Formula & Space group & System & Theory & WF [eV] & observed \\
\hline
Y2NiRh & Fm-3m & (331) surface, no spin & DFT (PBEsol) & 3.19 & - \\
LaIrSb3 & Pbcm & (210) surface & DFT (r2SCAN) & 4.09 & - \\
tetragonal LaCuSbO(101) surface & P4/nmm, no. 129 & - & r2SCAN+rVV10 & 3.56 & - \\
hexagonal CoZn3(11-20) surface & P6_3/mmc, no. 194 & - & DFT (r2SCAN) & 4.38 & - \\
hexagonal Ta5Nb2(10-13) surface & P6/mmm, no. 191 & - & DFT (r2SCAN) & 3.76 & - \\
tetragonal Pd5GaAs(112) surface & P4/mmm, no. 123 & - & DFT (r2SCAN) & 4.80 & - \\
hexagonal tantalum disilicide(11-21) surface & - & - & DFT (r2SCAN) & 4.40 & TaSi2 (P6222): work function 4.71 eV (298 K) \\
orthorhombic ReMn2B(131) surface & Cmcm, no. 63 & - & DFT (r2SCAN) & 4.42 & - \\
trigonal BaPr2Se3(10-11) surface & P-3m1, no. 164 & - & r2SCAN+rVV10 & 1.77 & - \\
hexagonal Nd5Bi3(0001) surface & P6_3/mcm, no. 193 & - & r2SCAN+rVV10 & 2.63 & - \\
cubic inverse perovskite Sr3SiO(211) surface & - & - & r2SCAN+rVV10 & 2.33 & - \\
rhombohedral V3ON(11-26) surface & R-3, no. 148 & - & DFT (r2SCAN) & 3.69 & - \\
MoTc2Si & P4/mmm & (001) surface & DFT (PBEsol) & 4.77 & - \\
Ba2SnSbO6 & P4/mmm & (001) surface & r2SCAN+rVV10 & 4.88 & - \\
rhombohedral MgHfAgB3(0001) surface & R-3m, no. 166 & - & DFT (r2SCAN) & 3.90 & - \\
PtGe2 & Fm-3m & (211) surface & DFT (r2SCAN) & 4.57 & - \\
ThB12 & Fm-3m & (110) surface & DFT (r2SCAN) & 3.48 & - \\
orthorhombic BaAu(111) surface & Cmcm, no. 63 & - & DFT (r2SCAN) & 2.41 & - \\
orthorhombic Pd3Pb2S2(001) surface & Pmmn, no. 59 & - & DFT (r2SCAN) & 4.49 & - \\
ReB2-type RuB2 & P63/mmc & (21-30) surface & r2SCAN+rVV10 & 5.15 & - \\
tetragonal ZrNb13N(110) surface & P4/nmm, no. 129 & - & DFT (r2SCAN) & 4.41 & - \\
monoclinic La2GaGe2(20-1) surface & C2/m, no. 12 & - & DFT (r2SCAN) & 3.25 & - \\
orthorhombic BaPt3Zn2(100) surface & Cmmm, no. 65 & - & r2SCAN+rVV10 & 3.80 & - \\
rhombohedral CuTi3S6(2-1-13) surface & R-3, no. 148 & - & DFT (r2SCAN) & 5.18 & - \\
CuAl2-type Ta2Ni(101) surface & - & spin polarisation off & DFT (r2SCAN) & 4.34 & - \\
orthorhombic Ca3Pd(031) surface & Pnma, no. 62 & - & DFT (r2SCAN) & 2.84 & - \\
trigonal copper ditelluride(01-11) surface & P-3m1, no. 164 & - & r2SCAN+rVV10 & 4.73 & - \\
tetragonal Cu5CdSn2Te4Se4(101) surface & P-42m, no. 111 & - & DFT (PBEsol) & 4.95 & - \\
rhombohedral Po2Te3(11-20) surface & R-3m, no. 166 & - & r2SCAN+rVV10 & 4.55 & - \\
AuSbTe & C2/m & (31-2) surface & r2SCAN+rVV10 & 4.85 & - \\
trigonal K3Sr2P(0001) surface & P-3m1, no. 164 & - & DFT (r2SCAN) & 2.39 & - \\
tetragonal TiNbRu4Ga2(312) surface & P4/mmm, no. 123 & - & DFT (PBEsol) & 4.25 & - \\